DFT results

Within r2SCAN meta-GGA, ordered PbGe₀.₂₅Sn₀.₇₅ in P-43m is found to have a softest optical mode frequency at q = 0 (negative if unstable) of 21.67 cm⁻¹. Within r2SCAN meta-GGA, ScRhIr₂ in P4/mmm is found to have a formation energy from the elements of -0.7 eV/atom.